When BAs (F-43m) with C on 3.12% of the As sites (1.1×10²¹ cm⁻³) (periodic array of neutral dopants, at the undoped r2SCAN lattice, site symmetry -43m) is calculated with r2SCAN (remark: not checked against measurements), the mean nearest-neighbor distance of C is 1.729 Å, the displacement of C from the lattice site is 0.00 Å and the mean nearest-neighbor distance of the replaced atom in the undoped host is 2.072 Å.